Computed values

LDA run on Sr2AlInBi4 (P4/mmm), 1 + 1 superlattice (remark: doubtful: it includes the strain energy of another functional's geometry) finished: energy of formation = -0.4 eV per atom
HSE06 run on InGaBiAs (Pmm2), 3 + 3 superlattice (remark: doubtful: it includes the strain energy of another functional's geometry) finished: energy of formation = -0.2 eV per atom
r2SCAN run on Ta2Mo3W3 (Pmmn), 2 + 2 superlattice finished: energy of formation = -0.1 eV per atom
r2SCAN run on monoclinic PdCuSe₄ (P2/m) finished: energy of formation = -0.2 eV per atom